a C vacancy near the interface of SiO2 on 4H-SiC(11-20), 6.9 Å into the 4H-SiC from interface 1, at a site bonded to 4 Si
functional: TASK
remark: one site in one model; shallow levels aren't counted
most stable defect charge state at the valence-band edge of 4H-SiC: 2 e
stable charge state at the CBM of 4H-SiC: -2 e